Calculated properties

Crystal; Symmetry; Case; Method; Result
LiSrP; P63/mmc; -; r²SCAN; "density 3.13 g/cm³; energy above competing phases -69 meV/atom; cohesive energy 3.41 eV/atom"
strontium manganese oxide SrMnO2; P3m1, #156; -; r²SCAN+U, by a search for non-collinear orders; net moment with spins free to turn 0.00 μB per formula unit
FeCuC; P-1; -; r²SCAN; "largest atomic moment 2.82 μB; size of the spin polarisation at Fermi level 48 %"
lithium aluminum molybdenum oxide LiAlMo4O8; Pmc2_1, #26; -; r²SCAN+U; "largest atomic moment 1.74 μB; magnetisation 0.00 T; lead of parallel spins over the best other order -84 meV per magnetic atom"
barium nickel aluminum silicide BaNiAlSi2; P4_2/mmc, #131; -; r²SCAN; volume 19.2 Å³ per atom
NbSiO4; P1, #1; no spin; r²SCAN; formation energy -2.87 eV per atom
cobalt palladium boride Co7Pd2B; Cmcm, #63; -; r²SCAN; bulk modulus 194 GPa
gallium molybdenum oxide Ga2MoO5; P2_1/c, #14; -; r²SCAN; volume 10.1 Å³ per atom
κ-Al2O3(120) surface; -; -; r²SCAN; ionization energy 6.91 eV
IrSF; Pmn2_1, #31; -; r²SCAN+rVV10; formation energy -0.90 eV per atom
gallium tantalum nitride GaTa3N6; P4/nmm, #129; -; r²SCAN; computed band gap 1.21 eV
titanium copper phosphide TiCu3P2; P2/m, #10; -; r²SCAN+rVV10; magnetic moment 0.00 μB per atom
Zn3Sb2As4; I4_122, #98; -; r²SCAN+rVV10; computed least direct gap 0.41 eV
Ru2O2(SO4); P21/c; -; r²SCAN+U; "largest atomic moment 0.56 μB; magnetisation 0.00 T; lead of parallel spins over the best other order -39 meV per magnetic atom"
MnFe3Al8; P42/mnm; no spin; r²SCAN; volume 12.6 Å³ per atom
lanthanum niobium oxide La2NbO4; I4/m, #87; -; r²SCAN; magnetic moment 0.00 μB per atom